Formula	Symmetry	Case	Method	Calculated band gap [eV]	measured
Al2MoNbTi	P-1, triclinic	-	DFT-PBEsol	0.00	-
NaC9H7O7	P-1, triclinic	uniaxial [001] strain of -1.5%	DD-r2SCANH	6.19	-
elemental bismuth-IV	-	uniaxial [001] strain of +4.5%	hybrid DFT (HSE06)	0.00	Bi (phase not stated): band gap = 0.8 eV (monolayer, planar honeycomb bonded to SiC(0001), topologically nontrivial gap)
PdCo3Pt	Imm2, orthorhombic	-	DFT (r2SCAN)	0.00	-
Bi2STeH2	P-3m1, trigonal	-	DFT (r2SCAN)	0.00	-
Nb3TaGa4O16	C2, monoclinic	uniaxial [001] strain of -2.4%	evGW0@r2SCAN	5.20	-
SrPbZrVO6	F-43m	-	hybrid DFT (HSE06)	0.00	-
C22H32Te4	P-1	-	DD-PBE0	1.93	-
PtPdTa6	Pm-3, cubic	-	OFR2	0.00	-
BiAg3Se4	I-42m, tetragonal	(001) biaxial strain, ε = +1.2%	vdW-DF-cx	0.00	-
BeCd3TeS3	Amm2	on the lattice of BeHg3TeS3	DFT-PBEsol	1.01	-
B2PSb	I-42d, tetragonal	constrained to the B2PAs lattice	TASK	1.13	-